Formula & Space group & expt. & Theory & Remark & Elastic stiffness c44 [GPa] & ν_VRH & Longitudinal wave speed cL in a polycrystal [km/s] & S-wave velocity of the polycrystalline material [km/s] & Elastic Debye temperature θD [K] \\
\hline
Ta3Co3Ge2Si & P-6 & - & SevenNet-l3i5 (machine-learned potential) & - & 78.02 & 0.370 & 4.678 & 2.127 & 296.3 \\
Fe & No. 225 & Fe (Im-3m): transverse speed of sound = 3.2 km/s (isotropic average); Fe (bcc, Im-3m): longitudinal speed of sound = 5800 m/s, or 5.8 km/s; Fe (phase not stated): Debye temperature = 453 K (calorimetric, average over temperature range); Fe (α, bcc, Im-3m): Poisson's ratio = 0.29 & rev-vdW-DF2 & doubtful & 258.0 & 0.245 & 7.707 & 4.478 & 684.2 \\